DFT results

According to PBEsol, Cd1 Hg2 Mg1 S1 Te3 in Pm (remark: doubtful: it includes the strain energy of another functional's geometry) has a ΔE_mix vs. Pmm2 CdHg₃STe₃ and Pmm2 CdMg₃STe₃ of 13.69 meV/atom.